Simulation summary

## anatase hafnium dioxide
SCAN results
remark: doubtful
harmonic mean of the directional hole effective masses: 1.081 m₀

## NaH2PO3Te (Cm)
GGA-PBEsol results
heat of formation: -1.39 eV atom⁻¹

## Al₃As₂Sb (P3m1), -1.5% uniaxial strain along [0001]
PET-MAD-S 1.6 (machine-learned potential) results
average volume per atom: 24.8 A^3/atom

## SrIn₂SbP (P6₃mc), +1.5% uniaxial strain along [0001]
PBE0@PBE results
remark: doubtful: the step to a band edge, which was taken from another method's bands, may not hold here
calculated VBM–CBM gap: 0.52 eV